compound & symmetry & system & method & remark & result \\
\hline
Ag8P & I4/mmm & neutral silver vacancy (next to 11 Ag and 1 P), supercell size: 27 atoms & DFT (LDA) & - & D(E) averaged from about 0.4 eV below to about 0.4 eV above E_F 0.305 states/eV per atom \\
ordered Al0.25In0.75Br3 & C2 & - & PBEsol+D3 & doubtful: it includes the strain energy of another functional's geometry & E_form -1.22 eV atom⁻¹ \\
Ca2HgI4 & R-3m & sheet, thickness 1 layer & DFT-r2SCAN & - & directionally averaged hole effective mass (harmonic mean) 3.366 m_0 \\
ZnPb3Se4 & Pm-3m & - & DFT-HSE06 & - & E_form -0.47 eV atom⁻¹ \\
rock salt gallium phosphide (001) & Fm-3m & film thickness 5.1 Å & DFT-PBEsol & - & D(E) averaged from about 0.2 eV below to about 0.2 eV above E_F 0.594 states/eV per atom \\
V2Mn3Al (110) & P4/mmm & film thickness 8.1 Å & DFT-PBEsol & doubtful & computed E_gap 0.00 eV \\
RuCoCuAl & F-43m & - & DFT-PBEsol & without LO-TO splitting & ω_max(Γ) 337 1/cm \\
Hf4GeSi & I422 & - & SCAN+rVV10 & - & D(E) averaged from about 0.4 eV below to about 0.4 eV above E_F 0.418 states/eV per atom \\